First-principles data

Calculations on LiBa2B5O10 (space group P21/m, no. 11) with DFT (r2SCAN) yield a vibrational Helmholtz free energy at 50 K of 108 meV atom⁻¹, a vibrational Helmholtz free energy at 100 K of 106 meV atom⁻¹, a vibrational Helmholtz free energy at 200 K of 99 meV atom⁻¹, a vibrational Helmholtz free energy at 298 K of 86 meV atom⁻¹, a vibrational Helmholtz free energy at 600 K of 18 meV atom⁻¹ and a vibrational Helmholtz free energy at 1000 K of -120 meV atom⁻¹.
With DFT (r2SCAN), we obtain for Sr2CoN2 (space group I4/mmm, no. 139) a vibrational Helmholtz free energy at 50 K of 47 meV atom⁻¹, a vibrational Helmholtz free energy at 100 K of 44 meV atom⁻¹, a vibrational Helmholtz free energy at 200 K of 29 meV atom⁻¹, a vibrational Helmholtz free energy at 298 K of 5 meV atom⁻¹, a vibrational Helmholtz free energy at 600 K of -109 meV atom⁻¹ and a vibrational Helmholtz free energy at 1000 K of -318 meV atom⁻¹.
Calculations on Heusler Co2TiSn (space group Fm-3m) with DFT (r2SCAN) yield a vibrational Helmholtz free energy at 50 K of 36 meV atom⁻¹, a vibrational Helmholtz free energy at 100 K of 34 meV atom⁻¹, a vibrational Helmholtz free energy at 200 K of 19 meV atom⁻¹, a vibrational Helmholtz free energy at 298 K of -6 meV atom⁻¹, a vibrational Helmholtz free energy at 600 K of -124 meV atom⁻¹ and a vibrational Helmholtz free energy at 1000 K of -341 meV atom⁻¹.
With r²SCAN+rVV10, we obtain for C16H14K2N6O5 (space group C2, no. 5) a vibrational Helmholtz free energy at 50 K of 191 meV atom⁻¹, a vibrational Helmholtz free energy at 100 K of 189 meV atom⁻¹, a vibrational Helmholtz free energy at 200 K of 183 meV atom⁻¹, a vibrational Helmholtz free energy at 298 K of 172 meV atom⁻¹, a vibrational Helmholtz free energy at 600 K of 119 meV atom⁻¹ and a vibrational Helmholtz free energy at 1000 K of 11 meV atom⁻¹.
With DFT (r2SCAN), we obtain for InVO4 (space group Cmcm) a vibrational Helmholtz free energy at 50 K of 73 meV atom⁻¹, a vibrational Helmholtz free energy at 100 K of 72 meV atom⁻¹, a vibrational Helmholtz free energy at 200 K of 63 meV atom⁻¹, a vibrational Helmholtz free energy at 298 K of 46 meV atom⁻¹, a vibrational Helmholtz free energy at 600 K of -38 meV atom⁻¹ and a vibrational Helmholtz free energy at 1000 K of -205 meV atom⁻¹.
Calculations on LuV2O6 (space group P-1, no. 2) with r²SCAN+U yield a vibrational Helmholtz free energy at 50 K of 72 meV atom⁻¹, a vibrational Helmholtz free energy at 100 K of 71 meV atom⁻¹, a vibrational Helmholtz free energy at 200 K of 63 meV atom⁻¹, a vibrational Helmholtz free energy at 298 K of 47 meV atom⁻¹, a vibrational Helmholtz free energy at 600 K of -34 meV atom⁻¹ and a vibrational Helmholtz free energy at 1000 K of -197 meV atom⁻¹.
Calculations on Rb3PO4 (rubidium orthophosphate) (space group Pnma, no. 62) with DFT (r2SCAN) yield a vibrational Helmholtz free energy at 50 K of 61 meV atom⁻¹, a vibrational Helmholtz free energy at 100 K of 57 meV atom⁻¹, a vibrational Helmholtz free energy at 200 K of 38 meV atom⁻¹, a vibrational Helmholtz free energy at 298 K of 12 meV atom⁻¹, a vibrational Helmholtz free energy at 600 K of -107 meV atom⁻¹ and a vibrational Helmholtz free energy at 1000 K of -318 meV atom⁻¹.
Calculations on astrakhanite-type Na2Cd(SO4)2·4H2O with DFT (r2SCAN) yield a vibrational Helmholtz free energy at 50 K of 156 meV atom⁻¹, a vibrational Helmholtz free energy at 100 K of 154 meV atom⁻¹, a vibrational Helmholtz free energy at 200 K of 146 meV atom⁻¹, a vibrational Helmholtz free energy at 298 K of 131 meV atom⁻¹, a vibrational Helmholtz free energy at 600 K of 61 meV atom⁻¹ and a vibrational Helmholtz free energy at 1000 K of -77 meV atom⁻¹.
With r²SCAN+rVV10, we obtain for MgHgTe2 (space group I-42d) a vibrational Helmholtz free energy at 50 K of 20 meV atom⁻¹, a vibrational Helmholtz free energy at 100 K of 11 meV atom⁻¹, a vibrational Helmholtz free energy at 200 K of -20 meV atom⁻¹, a vibrational Helmholtz free energy at 298 K of -62 meV atom⁻¹, a vibrational Helmholtz free energy at 600 K of -235 meV atom⁻¹ and a vibrational Helmholtz free energy at 1000 K of -525 meV atom⁻¹.
Calculations on CaZn2 (space group P63/mmc, no. 194) with DFT (r2SCAN) yield a vibrational Helmholtz free energy at 50 K of 24 meV atom⁻¹, a vibrational Helmholtz free energy at 100 K of 19 meV atom⁻¹, a vibrational Helmholtz free energy at 200 K of -4 meV atom⁻¹, a vibrational Helmholtz free energy at 298 K of -39 meV atom⁻¹, a vibrational Helmholtz free energy at 600 K of -188 meV atom⁻¹ and a vibrational Helmholtz free energy at 1000 K of -447 meV atom⁻¹.
Calculations on MnGaAlO4 (space group Cmcm) with r²SCAN+U yield a vibrational Helmholtz free energy at 50 K of 74 meV atom⁻¹, a vibrational Helmholtz free energy at 100 K of 72 meV atom⁻¹, a vibrational Helmholtz free energy at 200 K of 65 meV atom⁻¹, a vibrational Helmholtz free energy at 298 K of 50 meV atom⁻¹, a vibrational Helmholtz free energy at 600 K of -29 meV atom⁻¹ and a vibrational Helmholtz free energy at 1000 K of -188 meV atom⁻¹.
Calculations on Y3MgAlS7 (space group P63, no. 173) with DFT (r2SCAN) yield a vibrational Helmholtz free energy at 50 K of 42 meV atom⁻¹, a vibrational Helmholtz free energy at 100 K of 39 meV atom⁻¹, a vibrational Helmholtz free energy at 200 K of 25 meV atom⁻¹, a vibrational Helmholtz free energy at 298 K of 1 meV atom⁻¹, a vibrational Helmholtz free energy at 600 K of -113 meV atom⁻¹ and a vibrational Helmholtz free energy at 1000 K of -322 meV atom⁻¹.
With DFT (r2SCAN), we obtain for RbIO2F2 (space group Pca21) a vibrational Helmholtz free energy at 50 K of 47 meV atom⁻¹, a vibrational Helmholtz free energy at 100 K of 42 meV atom⁻¹, a vibrational Helmholtz free energy at 200 K of 21 meV atom⁻¹, a vibrational Helmholtz free energy at 298 K of -8 meV atom⁻¹, a vibrational Helmholtz free energy at 600 K of -137 meV atom⁻¹ and a vibrational Helmholtz free energy at 1000 K of -365 meV atom⁻¹.
Calculations on hexagonal LaCl3 (space group P63/m) with r²SCAN+rVV10 yield a vibrational Helmholtz free energy at 50 K of 29 meV atom⁻¹, a vibrational Helmholtz free energy at 100 K of 25 meV atom⁻¹, a vibrational Helmholtz free energy at 200 K of 6 meV atom⁻¹, a vibrational Helmholtz free energy at 298 K of -25 meV atom⁻¹, a vibrational Helmholtz free energy at 600 K of -161 meV atom⁻¹ and a vibrational Helmholtz free energy at 1000 K of -402 meV atom⁻¹.
Calculations on Hf3SiO8 (space group P-43m) with DFT (r2SCAN) yield a vibrational Helmholtz free energy at 50 K of 78 meV atom⁻¹, a vibrational Helmholtz free energy at 100 K of 77 meV atom⁻¹, a vibrational Helmholtz free energy at 200 K of 69 meV atom⁻¹, a vibrational Helmholtz free energy at 298 K of 55 meV atom⁻¹, a vibrational Helmholtz free energy at 600 K of -21 meV atom⁻¹ and a vibrational Helmholtz free energy at 1000 K of -177 meV atom⁻¹.
Calculations on YOF (yttrium oxide fluoride) (space group P21/c, no. 14) with DFT (r2SCAN) yield a vibrational Helmholtz free energy at 50 K of 55 meV atom⁻¹, a vibrational Helmholtz free energy at 100 K of 54 meV atom⁻¹, a vibrational Helmholtz free energy at 200 K of 44 meV atom⁻¹, a vibrational Helmholtz free energy at 298 K of 26 meV atom⁻¹, a vibrational Helmholtz free energy at 600 K of -69 meV atom⁻¹ and a vibrational Helmholtz free energy at 1000 K of -251 meV atom⁻¹.
With r²SCAN+rVV10, we obtain for Ca4GeSe5 (space group I4) a vibrational Helmholtz free energy at 50 K of 26 meV atom⁻¹, a vibrational Helmholtz free energy at 100 K of 22 meV atom⁻¹, a vibrational Helmholtz free energy at 200 K of 0.0 meV atom⁻¹, a vibrational Helmholtz free energy at 298 K of -33 meV atom⁻¹, a vibrational Helmholtz free energy at 600 K of -177 meV atom⁻¹ and a vibrational Helmholtz free energy at 1000 K of -427 meV atom⁻¹.
With DFT (r2SCAN), we obtain for AgF3 (silver(III) fluoride) (space group Pnma, no. 62) a vibrational Helmholtz free energy at 50 K of 44 meV atom⁻¹, a vibrational Helmholtz free energy at 100 K of 41 meV atom⁻¹, a vibrational Helmholtz free energy at 200 K of 26 meV atom⁻¹, a vibrational Helmholtz free energy at 298 K of 2 meV atom⁻¹, a vibrational Helmholtz free energy at 600 K of -112 meV atom⁻¹ and a vibrational Helmholtz free energy at 1000 K of -323 meV atom⁻¹.
Calculations on FeOsO4 (space group I41md) with r²SCAN+U yield a vibrational Helmholtz free energy at 50 K of 71 meV atom⁻¹, a vibrational Helmholtz free energy at 100 K of 70 meV atom⁻¹, a vibrational Helmholtz free energy at 200 K of 63 meV atom⁻¹, a vibrational Helmholtz free energy at 298 K of 48 meV atom⁻¹, a vibrational Helmholtz free energy at 600 K of -31 meV atom⁻¹ and a vibrational Helmholtz free energy at 1000 K of -190 meV atom⁻¹.
With DFT (r2SCAN), we obtain for Ba2UO2(PO4)2 (space group P-1, no. 2) a vibrational Helmholtz free energy at 50 K of 77 meV atom⁻¹, a vibrational Helmholtz free energy at 100 K of 75 meV atom⁻¹, a vibrational Helmholtz free energy at 200 K of 62 meV atom⁻¹, a vibrational Helmholtz free energy at 298 K of 43 meV atom⁻¹, a vibrational Helmholtz free energy at 600 K of -50 meV atom⁻¹ and a vibrational Helmholtz free energy at 1000 K of -227 meV atom⁻¹.
With DFT (r2SCAN), we obtain for ZnGa2Se2S2 (space group C2, no. 5) a vibrational Helmholtz free energy at 50 K of 35 meV atom⁻¹, a vibrational Helmholtz free energy at 100 K of 32 meV atom⁻¹, a vibrational Helmholtz free energy at 200 K of 14 meV atom⁻¹, a vibrational Helmholtz free energy at 298 K of -14 meV atom⁻¹, a vibrational Helmholtz free energy at 600 K of -142 meV atom⁻¹ and a vibrational Helmholtz free energy at 1000 K of -371 meV atom⁻¹.
Calculations on Zr3NbC4 (space group R-3m) with DFT (r2SCAN) yield a vibrational Helmholtz free energy at 50 K of 69 meV atom⁻¹, a vibrational Helmholtz free energy at 100 K of 68 meV atom⁻¹, a vibrational Helmholtz free energy at 200 K of 61 meV atom⁻¹, a vibrational Helmholtz free energy at 298 K of 47 meV atom⁻¹, a vibrational Helmholtz free energy at 600 K of -32 meV atom⁻¹ and a vibrational Helmholtz free energy at 1000 K of -193 meV atom⁻¹.
With r²SCAN+rVV10, we obtain for Pb2Ti3O8 (space group C2/m, no. 12) a vibrational Helmholtz free energy at 50 K of 61 meV atom⁻¹, a vibrational Helmholtz free energy at 100 K of 59 meV atom⁻¹, a vibrational Helmholtz free energy at 200 K of 47 meV atom⁻¹, a vibrational Helmholtz free energy at 298 K of 28 meV atom⁻¹, a vibrational Helmholtz free energy at 600 K of -68 meV atom⁻¹ and a vibrational Helmholtz free energy at 1000 K of -251 meV atom⁻¹.
Calculations on β-pentalithium aluminate with DFT (r2SCAN) yield a vibrational Helmholtz free energy at 50 K of 82 meV atom⁻¹, a vibrational Helmholtz free energy at 100 K of 82 meV atom⁻¹, a vibrational Helmholtz free energy at 200 K of 78 meV atom⁻¹, a vibrational Helmholtz free energy at 298 K of 68 meV atom⁻¹, a vibrational Helmholtz free energy at 600 K of 4 meV atom⁻¹ and a vibrational Helmholtz free energy at 1000 K of -135 meV atom⁻¹.
With DFT (r2SCAN), we obtain for YPt4In4 (space group P63/mmc, no. 194) a vibrational Helmholtz free energy at 50 K of 20 meV atom⁻¹, a vibrational Helmholtz free energy at 100 K of 14 meV atom⁻¹, a vibrational Helmholtz free energy at 200 K of -13 meV atom⁻¹, a vibrational Helmholtz free energy at 298 K of -52 meV atom⁻¹, a vibrational Helmholtz free energy at 600 K of -215 meV atom⁻¹ and a vibrational Helmholtz free energy at 1000 K of -491 meV atom⁻¹.
Calculations on RbNdS2 (space group R-3m, no. 166) with r²SCAN+rVV10 yield a vibrational Helmholtz free energy at 50 K of 28 meV atom⁻¹, a vibrational Helmholtz free energy at 100 K of 23 meV atom⁻¹, a vibrational Helmholtz free energy at 200 K of 1 meV atom⁻¹, a vibrational Helmholtz free energy at 298 K of -31 meV atom⁻¹, a vibrational Helmholtz free energy at 600 K of -175 meV atom⁻¹ and a vibrational Helmholtz free energy at 1000 K of -425 meV atom⁻¹.
Calculations on LiFeGe2O6 (space group C2/c, no. 15) with r²SCAN+U yield a vibrational Helmholtz free energy at 50 K of 74 meV atom⁻¹, a vibrational Helmholtz free energy at 100 K of 73 meV atom⁻¹, a vibrational Helmholtz free energy at 200 K of 66 meV atom⁻¹, a vibrational Helmholtz free energy at 298 K of 52 meV atom⁻¹, a vibrational Helmholtz free energy at 600 K of -27 meV atom⁻¹ and a vibrational Helmholtz free energy at 1000 K of -185 meV atom⁻¹.
Calculations on Ba3B2S6 (space group C2/c, no. 15) with r²SCAN+rVV10 yield a vibrational Helmholtz free energy at 50 K of 48 meV atom⁻¹, a vibrational Helmholtz free energy at 100 K of 44 meV atom⁻¹, a vibrational Helmholtz free energy at 200 K of 27 meV atom⁻¹, a vibrational Helmholtz free energy at 298 K of 0.0 meV atom⁻¹, a vibrational Helmholtz free energy at 600 K of -122 meV atom⁻¹ and a vibrational Helmholtz free energy at 1000 K of -341 meV atom⁻¹.
Calculations on AlCrS3 (space group Pnma, no. 62) with DFT (r2SCAN) yield a vibrational Helmholtz free energy at 50 K of 51 meV atom⁻¹, a vibrational Helmholtz free energy at 100 K of 49 meV atom⁻¹, a vibrational Helmholtz free energy at 200 K of 39 meV atom⁻¹, a vibrational Helmholtz free energy at 298 K of 19 meV atom⁻¹, a vibrational Helmholtz free energy at 600 K of -80 meV atom⁻¹ and a vibrational Helmholtz free energy at 1000 K of -269 meV atom⁻¹.
Calculations on CsCl-type LaMg with DFT (r2SCAN) yield a vibrational Helmholtz free energy at 50 K of 22 meV atom⁻¹, a vibrational Helmholtz free energy at 100 K of 15 meV atom⁻¹, a vibrational Helmholtz free energy at 200 K of -11 meV atom⁻¹, a vibrational Helmholtz free energy at 298 K of -49 meV atom⁻¹, a vibrational Helmholtz free energy at 600 K of -210 meV atom⁻¹ and a vibrational Helmholtz free energy at 1000 K of -482 meV atom⁻¹.
With r²SCAN+rVV10, we obtain for Ba3Sc2S6 (space group I4/mmm, no. 139) a vibrational Helmholtz free energy at 50 K of 32 meV atom⁻¹, a vibrational Helmholtz free energy at 100 K of 28 meV atom⁻¹, a vibrational Helmholtz free energy at 200 K of 7 meV atom⁻¹, a vibrational Helmholtz free energy at 298 K of -24 meV atom⁻¹, a vibrational Helmholtz free energy at 600 K of -161 meV atom⁻¹ and a vibrational Helmholtz free energy at 1000 K of -401 meV atom⁻¹.
With r²SCAN+rVV10, we obtain for ordered SnSe0.25S0.75 (space group Pm, no. 6) a vibrational Helmholtz free energy at 50 K of 25 meV atom⁻¹, a vibrational Helmholtz free energy at 100 K of 18 meV atom⁻¹, a vibrational Helmholtz free energy at 200 K of -7 meV atom⁻¹, a vibrational Helmholtz free energy at 298 K of -43 meV atom⁻¹, a vibrational Helmholtz free energy at 600 K of -198 meV atom⁻¹ and a vibrational Helmholtz free energy at 1000 K of -463 meV atom⁻¹.